Calculated properties

amorphous SiO2 with 4.1 OH per nm², reaction O-[C3H9Si]* + AlMe2(OiPr) → O-AlMe(OiPr)* + [C3H9Si]Me (AlMe2(OiPr) = isopropoxodimethylaluminium) at a full inhibitor layer of (dimethylamino)trimethylsilane (bound by SiMe3(NMe2) + H* → SiC3H9* + C2H7N; 2.8 per nm²), 1.45 nm² cell, gas at 10 Pa
functional: transition-state theory on ωB97M-V//r²SCAN+rVV10
remark: not checked against measurements; one patch of a glass that a learned potential made; the slab has a lower form; with estimated vibrations
log10 of the net rate per site in s⁻¹, ignoring competing reactions (150 °C): -15.4
log10 of the net rate per site in s⁻¹, ignoring competing reactions (250 °C): -13.3
log10 of the net rate per site in s⁻¹, ignoring competing reactions (350 °C): -11.9

amorphous Si3N4 with 4.3 NH2 and 4.3 NH per 100 Å² of surface, reaction N-H* + HfCp2Me2 → N-Hf(C5H5)Me2* + CpH (HfCp2Me2 = bis(cyclopentadienyl)dimethylhafnium), 1.16 nm² cell, gas at 10 Pa
functional: transition-state theory on optB88-vdW//r²SCAN+rVV10
remark: r2SCAN+rVV10 missed its lab check on sticking probabilities; an approximate top, which may be no true saddle; its edge-sharing tetrahedra may be unusually reactive; one patch of a glass that a learned potential made; the slab has a lower form; with estimated vibrations
log10 of the net rate per site in s⁻¹, ignoring competing reactions (150 °C): -12.7
log10 of the net rate per site in s⁻¹, ignoring competing reactions (250 °C): -10.7
log10 of the net rate per site in s⁻¹, ignoring competing reactions (350 °C): -9.3
log10 of the net rate per site in s⁻¹, ignoring competing reactions (450 °C): -8.2